Calculations on a (100)-oriented tetragonal BaFeRhAs2 surface (No. 119) (7.9 Å film) with HSE12 yield a net moment of 0.5 μB per atom.
Calculations on a (110)-oriented tetragonal MgCo3Al2 surface (No. 123) (8.1 Å film) with r²SCAN yield a net moment of 0.4 μB per atom.
With GGA-PBEsol, we obtain for Ba2Mn3As2O2 (I4/mmm) (remark: not the ground state) a net moment of 0.8 μB per atom.
Calculations on a (100)-oriented tetragonal TbAg2Si2 surface (No. 139) (4.1 Å film) with GGA-PBEsol yield a net moment of 1.2 μB per atom.
Calculations on a (010)-oriented monoclinic Na2CrF4 surface (No. 14) (18.7 Å film) with r²SCAN yield a net moment of 0.6 μB per atom.
With r²SCAN, we obtain for tetragonal Ti2MoWCo6Pt6 (No. 121) a net moment of 0.5 μB per atom.
Calculations on cubic CmAs (No. 225) with OFR2 yield a net moment of 3.5 μB per atom.
Calculations on MnP-type iron arsenide (No. 62) with r²SCAN (remark: not the ground state) yield a net moment of 0.5 μB per atom.
Calculations on a (100)-oriented tetragonal CaMnIrGe2 surface (No. 119) (4.0 Å film) with HISS yield a net moment of 0.9 μB per atom.
With HISS, we obtain for a (110)-oriented cubic Rh2NiAl surface (No. 225) (6.2 Å film) a net moment of 0.5 μB per atom.
Calculations on a (110)-oriented tetragonal WFePt2 surface (No. 123) (5.8 Å film) with GGA-PBEsol yield a net moment of 0.8 μB per atom.
Calculations on tetragonal U2Pt2In (No. 136) with GAM yield a net moment of 1.1 μB per atom.
With HISS, we obtain for a (001)-oriented monoclinic iron(II) niobate surface (No. 12) (17.9 Å film) a net moment of 0.4 μB per atom.
Calculations on a thin film exposing the (110) face of Cs2LiFeCl6 (about 14 Å thick, with I for the outermost Cl) with r²SCAN yield a net moment of 0.5 μB per atom.
With r²SCAN, we obtain for a (100)-oriented tetragonal SrMnIrP2 surface (No. 119) (5.9 Å film) a net moment of 0.6 μB per atom.
With HSE06, we obtain for a (11-20)-oriented trigonal CsMnInCl6 surface (No. 149) (13.1 Å film) a net moment of 0.6 μB per atom.